1. tetragonal AlAu6Ta (space group P4/mmm): HSE06 hybrid DFT lowest optical phonon at the zone centre (negative if imaginary) -45.51 cm⁻¹
2. cubic SnZrBa2O6 (space group Fm-3m): DFT (PBEsol) lowest optical phonon at the zone centre (negative if imaginary) 35.03 cm⁻¹
3. rhombohedral LuLaS2 (space group R3m): DFT (PBEsol) lowest optical phonon at the zone centre (negative if imaginary) 101.2 cm⁻¹, resistivity from phonons at 300 K (in the basal plane) 20.01 μΩ cm, resistivity from phonons at 300 K (along c) 47.27 μΩ cm, electron-phonon coupling constant λ 0.175, electrons' mean free path at 300 K 14.17 nm
4. SnCdP2 chalcopyrite, +4.5% shear strain between [001] and [100]: r2SCAN meta-GGA lowest optical phonon at the zone centre (negative if imaginary) 59.46 cm⁻¹
5. trigonal IrNaSe2 (space group P-3m1): PET-OMat-S (machine-learned potential) lowest optical phonon at the zone centre (negative if imaginary) 108.0 cm⁻¹, mean lattice thermal conductivity at 300 K 8.059 W/(m K), lattice thermal conductivity across the c axis at 300 K 11.44 W/(m K), lattice thermal conductivity along the c axis at 300 K 1.295 W/(m K), mean lattice thermal conductivity at 300 K with a single isotope of each element 8.177 W/(m K)
6. monoclinic AlGa3NSb3 (space group Cm): DFT (PBEsol) lowest optical phonon at the zone centre (negative if imaginary) -67.78 cm⁻¹
7. NiAs-type BaO (space group P63/mmc): WC lowest optical phonon at the zone centre (negative if imaginary) 84.75 cm⁻¹
8. CsTl2NbSe4 (space group I-42m): PET-MAD-S 1.6 (machine-learned potential) lowest optical phonon at the zone centre (negative if imaginary) 25.35 cm⁻¹
9. trigonal Ga3Hg3Te2SeI3 (space group P31m): PET-OMat-S+D3(BJ) (machine-learned potential) lowest optical phonon at the zone centre (negative if imaginary) 26.50 cm⁻¹
10. orthorhombic ZnSnBaSb2 (space group Cmc21): DFT (PBEsol) lowest optical phonon at the zone centre (negative if imaginary) 38.97 cm⁻¹
11. tetragonal PdFe (space group I41/amd), -0.5% biaxial strain in the (001) plane: r2SCAN meta-GGA lowest optical phonon at the zone centre (negative if imaginary) -243.1 cm⁻¹
12. Ca2HgO3 (space group R-3m): DFT (PBEsol) lowest optical phonon at the zone centre (negative if imaginary) 94.28 cm⁻¹, mean electronic relative permittivity 4.308, mean lattice thermal conductivity at 300 K 8.456 W/(m K), lattice thermal conductivity across the c axis at 300 K 8.018 W/(m K), lattice thermal conductivity along the c axis at 300 K 9.332 W/(m K), mean lattice thermal conductivity at 300 K with a single isotope of each element 8.564 W/(m K)